DFT results

Q: What does PET-OMat-S (machine-learned potential) give for A15 Cr3Ru (space group Pm-3n)?
A: The formation energy from the elements is 0.08 eV/atom.

Q: What does PET-OMat-S (machine-learned potential) give for rhombohedral Sc3Ti5C8 (space group #166)?
A: The formation energy from the elements is -0.62 eV/atom.

Q: What does AM05 give for Li2SrGeSe4 (space group I-42m)?
A: The formation energy from the elements is -1.12 eV/atom.

Task: estimate the PET-OMat-S (machine-learned potential) result for V2PdLi (space group P4/mmm).
Answer: formation energy from the elements 0.06 eV/atom

Q: What does DFT-PBEsol give for monoclinic NaZr3O6 (space group #8)?
A: The formation energy from the elements is -3.10 eV/atom.

Q: What does r2SCAN+rVV10 give for tetragonal YFeIrSi2 (space group #119)?
A: The formation energy from the elements is -0.87 eV/atom.

Task: estimate the PBE+U result for Ag2Ni3TaO8 (space group R-3m).
Answer: formation energy from the elements -1.40 eV/atom

Q: What does MS2 give for CdZn3S2Te2 (space group R3m) (remark: doubtful: it includes the strain energy of another functional's geometry)?
A: The formation energy from the elements is -0.47 eV/atom.

Q: What does DFT (LDA) give for trigonal Rh5Co7 (space group #156) (remark: doubtful: it includes the strain energy of another functional's geometry)?
A: The formation energy from the elements is 0.10 eV/atom.

Q: What does PET-OMat-S+D3(BJ) (machine-learned potential) give for monoclinic ordered BeSiP1.5As0.5 (space group #6) (P1 atomic arrangement with 50% mixed pairs)?
A: The formation energy from the elements is -0.26 eV/atom.

Task: estimate the rev-vdW-DF2 result for WNb2S4Se2 (space group P3m1).
Answer: formation energy from the elements -0.99 eV/atom

Task: estimate the r2SCAN+D3(BJ) result for monoclinic CaVI4 (space group #10).
Answer: formation energy from the elements -1.57 eV/atom

Task: estimate the DFT (LDA) result for trigonal Mg2Hf4CN (space group #164) (remark: doubtful: it includes the strain energy of another functional's geometry).
Answer: formation energy from the elements -0.84 eV/atom

Q: What does r2SCAN+D4+SOC give for Al3BN2Sb2 (space group Pm) (remark: doubtful: it includes the strain energy of another functional's geometry)?
A: The formation energy from the elements is -0.35 eV/atom.

Q: What does rev-vdW-DF2 give for trigonal Sn2TiS4Se2 (space group #156)?
A: The formation energy from the elements is -0.72 eV/atom.

Task: estimate the SevenNet-0 (machine-learned potential) result for Sr2CdSeO6 (space group Fm-3m).
Answer: formation energy from the elements -1.73 eV/atom

Q: What does DFT (LDA) give for trigonal Mg2VO3 (space group #164) (remark: doubtful: it includes the strain energy of another functional's geometry)?
A: The formation energy from the elements is -2.65 eV/atom.

Task: estimate the MACE-MPA-0 (machine-learned potential) result for orthorhombic RuIrNi2Al4 (space group #25).
Answer: formation energy from the elements -0.75 eV/atom

Task: estimate the PET-OMat-S (machine-learned potential) result for orthorhombic PbSn2HgTe4 (space group #74) (Imma atomic arrangement with 46% mixed pairs).
Answer: formation energy from the elements -0.25 eV/atom

Q: What does SCAN give for hexagonal Mn2Co3Si (space group #194) (remark: doubtful: it includes the strain energy of another functional's geometry)?
A: The formation energy from the elements is -0.27 eV/atom.

Task: estimate the hybrid DFT (HSE06) result for rhombohedral MgY2SiO6 (space group #148) (remark: doubtful: it includes the strain energy of another functional's geometry).
Answer: formation energy from the elements -3.33 eV/atom

Q: What does MACE-MPA-0 (machine-learned potential) give for monoclinic ordered Cd0.2Mg0.8Se0.6Te0.4 (space group #8)?
A: The formation energy from the elements is -1.00 eV/atom.

Task: estimate the SCAN result for trigonal NbW3Se5Te3 (space group #156) (remark: doubtful: it includes the strain energy of another functional's geometry).
Answer: formation energy from the elements -0.39 eV/atom

Q: What does MACE-MPA-0 (machine-learned potential) give for cubic Ba2BiPO6 (space group #225)?
A: The formation energy from the elements is -2.21 eV/atom.